First-principles data

* LaPtPdAl2 [P4/nmm, no. 129]: PET-OMat-S (machine-learned potential) elastic constant C44 26.67 GPa, ν_H 0.423, isotropic aggregate V_P 3.901 km s⁻¹, aggregate shear-wave velocity V_S 1.423 km s⁻¹, Debye temperature from elastic constants 177.8 K
* MgCoAu2B [P4/mmm, no. 123]: PET-OMat-S (machine-learned potential) elastic constant C44 16.46 GPa, ν_H 0.388, isotropic aggregate V_P 3.959 km s⁻¹, aggregate shear-wave velocity V_S 1.695 km s⁻¹, Debye temperature from elastic constants 232.5 K
* ordered Ga0.8Al0.2P [I-4m2, no. 119]: GFN1-xTB (tight binding) elastic constant C44 49.83 GPa, ν_H 0.263, H_V (empirical estimate) 5.849 GPa, isotropic aggregate V_P 5.919 km s⁻¹, aggregate shear-wave velocity V_S 3.357 km s⁻¹, Debye temperature from elastic constants 395.1 K
* Fe7Sn [I4/mmm, no. 139]: PET-OMat-S (machine-learned potential) elastic constant C44 100.2 GPa, ν_H 0.296, isotropic aggregate V_P 4.943 km s⁻¹, aggregate shear-wave velocity V_S 2.663 km s⁻¹, Debye temperature from elastic constants 379.9 K
* In5P2AsSb2 [I-4m2, no. 119]: PBEsol elastic constant C44 32.24 GPa, ν_H 0.298, H_V (empirical estimate) 3.745 GPa, isotropic aggregate V_P 4.002 km s⁻¹, aggregate shear-wave velocity V_S 2.147 km s⁻¹, Debye temperature from elastic constants 231.1 K
* RbRhS2 [R3m, no. 160], keeping the CsRhS2 lattice: PET-OMAD-S (machine-learned potential) elastic constant C44 20.89 GPa, ν_H 0.273, isotropic aggregate V_P 4.335 km s⁻¹, aggregate shear-wave velocity V_S 2.422 km s⁻¹, Debye temperature from elastic constants 288.4 K
* LaPt2Ni [P4/mmm]: PET-OMat-S (machine-learned potential) elastic constant C44 52.39 GPa, ν_H 0.335, isotropic aggregate V_P 3.817 km s⁻¹, aggregate shear-wave velocity V_S 1.902 km s⁻¹, Debye temperature from elastic constants 242.4 K
* Sr4Hf3O10 [I4/mmm, no. 139]: MACE-MPA-0 (machine-learned potential) elastic constant C44 70.32 GPa, ν_H 0.255, isotropic aggregate V_P 6.073 km s⁻¹, aggregate shear-wave velocity V_S 3.482 km s⁻¹, Debye temperature from elastic constants 469.6 K